AlB$_3$N$_4$, ultrathin sheet
functional: DFT (LDA)
remark: doubtful: the cell and its end members may not have kept one structure
ΔE$_{mix}$ vs. isostructural 2D BN and 2D AlN: 265.1 meV/atom

AlB$_2$N$_3$, ultrathin sheet
functional: DFT-PBEsol
remark: doubtful: the cell and its end members may not have kept one structure
ΔE$_{mix}$ vs. isostructural 2D BN and 2D AlN: 121.7 meV/atom